DFT results

| formula | system | method | remark | result |
|---|---|---|---|---|
| reaction Rh(C2H4)2(Cp)* → Rh(C2H4)(Cp)* + C2H4* on Rh(111) precovered with 5.1 H per nm² | simulation cell of 1.57 nm² in the surface plane | harmonic transition-state theory on optB88-vdW//rev-vdW-DF2 | the same calculation in rev-vdW-DF2 missed its lab check on clean surfaces' barriers; a lower path, on which other bonds change too, may exist; any barrier to entering the layer is left out; only an estimate, as no saddle converged; may be too fast, as any rise to the separated fragments isn't counted | log10 of the reaction probability per collision from the gas (300 °C, if the layer doesn't block it) -0.1 |
| an O vacancy with added N near the interface of amorphous Al2O3 on amorphous InGaZnO4 | 0.7 Å into the amorphous InGaZnO4 from interface 2 | r²SCAN | one site in one model; the glass itself may hold the carrier; includes a wider rearrangement of the stack; an unsure charge correction; the same calculation in HSE06 missed its lab check | transition level above valence band of amorphous InGaZnO4 (+3/+1) 0.28 eV |
| CH2CH2CH2CH2CHCH ring adsorbed on Mo(110) | - | rev-vdW-DF2 | this method missed its lab check | adsorption energy (negative if bound) -1.74 eV; formation energy (against CH4(g) and H2(g)) 3.48 eV |
| aqueous cleavage of the Si-O bond of Si(C2H5)(OH)2-OSiH3 (a cluster model of a low-k film or a silane's monolayer) by HF2⁻ | extra explicit waters: 3, etchant: 1 M, mechanism: associative | B3LYP-D4/C-PCM | this method missed its lab check; a lower path may exist | Gibbs energy rise at 25 °C (between the two points that set ωB97M-V's barrier) 72.3 kJ/mol |